DFT results

bare β-Si3N4(0001), surface Si atom (bonded to 3 N, and to N of the adsorbate; 0.2 Å below the adsorbate-free surface's top heavy atom; Si-N 1.62 to 1.81 Å, Si-adsorbate N 1.87 Å) beside intact adsorbed Ta(NMe2)5, coverage 0.67 per nm² by r²SCAN on r²SCAN+rVV10 geometries (remark: the surface is metastable, as it has a lower form; at best metastable, as a reacted form is lower) => Bader charge of Si (ground state) 3.04 e, Bader charge of Si (with the core hole, counting its charge) 2.91 e
(111) surface of TiN with a full oxygen overlayer where the next nitrogen layer would lie and hydrogen on every third oxygen atom, Si atom (in Cl5Si2; bonded to 3 Cl and Si) of the adsorbed product of the step O-H* + Si2Cl6 → O-Si(SiCl3)Cl2* + HCl (SiCl3 = trichlorosilyl), adsorbed at an areal density of 1.08/nm² by r²SCAN on r²SCAN+rVV10 geometries (remark: an idealized termination; the product may have lower forms) => Bader charge of Si (ground state) 2.04 e, Bader charge of Si (with the core hole, counting its charge) 1.18 e, adsorbate's gain of Bader electrons with the core hole (which overstates the charge transfer) 0.76